DFT results

- low-cristobalite SiO2(101) carrying 4.9 single silanol (≡Si–OH) sites per nm², etch step (*NH)2(*O)SiF + H(g) → (*NH)2SiHF + *O• (H• breaking the Si-O back bond, from the Si side; NH in place of two of the site's O neighbours), 1.63 nm² slab model: HSE06-D3(BJ)//r2SCAN+rVV10 with a ωB97M-V cluster correction (remark: r2SCAN+rVV10 missed its lab check on barriers; a lower path may exist; semilocal DFT tends to lower or remove radicals' barriers; the saddle may be that of another motion) activation barrier (from the adsorbed state) 2.23 eV, transition-state energy (relative to the separated reactants) 2.22 eV, reverse barrier (from the adsorbed state) 1.49 eV, overall barrier (largest rise from any state to a later one) 2.23 eV